According to TASK on r2SCAN+rVV10 geometries, 2H-MoSe2 (P63/mmc) with Ta on 4.17% of the Mo sites (6.7×10²⁰ cm⁻³) (bulk layered crystal, periodic array of neutral dopants, at the undoped r2SCAN+rVV10 lattice, no spin-orbit coupling) (remark: not checked against measurements) has a ratio of doped to pristine band group velocity at the Fermi level, with supercell folding corrected for of 0.92, an unfolded spectral weight at the Fermi level of 75 %, a Ta contribution to the band at the Fermi level of 5.8 % and a percentage contribution of the replaced atom to the undoped band at the Fermi level of 3.2 %.

At the r2SCAN with HSE06 band edges level, Au_Ga in wurtzite GaN in P63mc (remark: spin-orbit coupling matters here, and is left out; less sure for a partly filled d or f shell; the host's gap may be too narrow) shows a charge-state transition level (1+/0) referenced to the VBM of 1.00 eV, a charge-state transition level (1+/0) under the CBM of 2.21 eV, a charge-state transition level (0/1−) referenced to the VBM of 1.70 eV, a charge-state transition level (0/1−) under the CBM of 1.51 eV, a charge-state transition level (1−/2−) referenced to the VBM of 2.35 eV and a charge-state transition level (1−/2−) under the CBM of 0.87 eV.